DFT results

## slab model of the orthorhombic Pca21 ZrO2 (101) surface (free-standing, 10 cation layers), polar axis c, bare, faces named by its polarization as cut
PBEsol on r2SCAN+rVV10 geometries results
remark: not checked against measurements
energy of the uncleaved crystal above the bulk monoclinic phase (space group P21/c): 52.3 meV per cation